wurtzite-kesterite Ag₂ZnSiS₄, pressure: 3 GPa
functional: r²SCAN
hole eff. mass (directional harmonic avg.): 0.848 m₀

Hf2 O8 Pb2 Zr1 [C2/m, no. 12], pressure: 20 GPa
functional: MGGAC
remark: doubtful
hole eff. mass (directional harmonic avg.): 0.751 m₀

ordered In₀.₄Al₀.₆N [C2/m, no. 12], biaxially strained by +1% in the (001) plane
functional: PBEsol
hole eff. mass (directional harmonic avg.): 0.587 m₀
ΔE vs. the undeformed cell: 2.375 meV atom⁻¹
mean in-plane stress σ∥ (positive = tensile): 3.851 GPa

Nb2 O6 Sr1 [P3̄1m, no. 162], under biaxial strain of -2.4% in the (0001) plane, other dimensions fixed
functional: vdW-DF2
remark: doubtful
hole eff. mass (directional harmonic avg.): 3.617 m₀

Br1 Ga1 N1 [C2/m, no. 12]
functional: LDA
remark: doubtful
hole eff. mass (directional harmonic avg.): 1.822 m₀

B1 CsF
functional: r²SCAN
hole eff. mass (directional harmonic avg.): 1.965 m₀

Al1 Lu2 O7 Ta1 [Cmcm, no. 63]
functional: r²SCAN
hole eff. mass (directional harmonic avg.): 1.685 m₀

NaLaTl2I6 [R3]
functional: PBEsol
hole eff. mass (directional harmonic avg.): 1.397 m₀
polycrystalline shear modulus in the Voigt-Reuss-Hill approximation: 3.31 GPa
VRH-averaged elastic modulus E: 9.20 GPa
elastic stiffness constant C11: 20.14 GPa
elastic stiffness constant C12: 14.90 GPa

Al4 C1 O4 [Cmc2₁, no. 36], under biaxial strain of +2% in the (001) plane, other dimensions fixed
functional: r²SCAN
remark: doubtful
hole eff. mass (directional harmonic avg.): 6.077 m₀

La4 O12 Ti3 [R3̄, no. 148], under biaxial strain of +1.6% in the (0001) plane, other dimensions fixed
functional: PBEsol
hole eff. mass (directional harmonic avg.): 1.208 m₀
ΔE vs. the undeformed cell: 7.382 meV atom⁻¹
mean in-plane stress σ∥ (positive = tensile): 6.344 GPa

AgAlClBr3 [P1]
functional: SCAN+rVV10
remark: doubtful
hole eff. mass (directional harmonic avg.): 2.229 m₀

Mg1 Se3 Te1 Zn3 [Amm2, no. 38]
functional: BLYP
hole eff. mass (directional harmonic avg.): 0.237 m₀